ferroelectric Pca2_1 Hf0.5Zr0.5O2(001) film sandwiched between Mo(110) electrodes under short-circuit conditions, 8 cation planes, ordered alloy, coherently strained bcc Mo, abrupt single-domain, P (vs cubic fluorite) from bottom to top, H_i between cation planes 2 and 3 from the bottom, 1 per 79 Å², neutral cell by r2SCAN+rVV10 (remark: not checked against measurements) -> defect formation energy of the additional H, from H2 at 0 K, without corrections 1.22 eV, defect-induced change in total Bader electron population of the bottom electrode's host atoms 0.20, number of electrons accepted from the defect by the atoms of the top electrode itself, from Bader charge analysis 0.05, Bader charge of the added H 0.60 e